Y4Cu3Bi8 (space group P-4m2)
functional: r2SCAN+rVV10
unscreened Drude plasma energy: 4.52 eV
lowest principal unscreened plasma frequency: 1.85 eV
energy of the lowest-lying plasmon: 14.24 eV
α_s (opaque sample): 41 %
fraction of daylight transmitted by a 10-nm-thick film: 24 %
width of the hyperbolic frequency range: 0.00 eV

Sc2TiZn (space group P4/mmm)
functional: r²SCAN
unscreened Drude plasma energy: 2.57 eV
lowest principal unscreened plasma frequency: 1.69 eV
energy of the lowest-lying plasmon: 13.87 eV
plasmonic quality factor −ε_1/ε_2 at 633 nm: 0.05
α_s (opaque sample): 44 %
fraction of daylight transmitted by a 10-nm-thick film: 30 %

MgRhAgIn (space group F-43m)
functional: r²SCAN
unscreened Drude plasma energy: 6.98 eV
energy of the lowest-lying plasmon: 11.99 eV
plasmonic quality factor −ε_1/ε_2 at 633 nm: 0.66
α_s (opaque sample): 33 %
fraction of daylight transmitted by a 10-nm-thick film: 49 %
interband ε_2 averaged over 800–2500 nm: 13

Mg4Cu2Ga5 (space group P2/m)
functional: r²SCAN
unscreened Drude plasma energy: 6.77 eV
lowest principal unscreened plasma frequency: 5.71 eV
energy of the lowest-lying plasmon: 13.36 eV
plasmonic quality factor −ε_1/ε_2 at 633 nm: 0.99
α_s (opaque sample): 18 %
fraction of daylight transmitted by a 10-nm-thick film: 14 %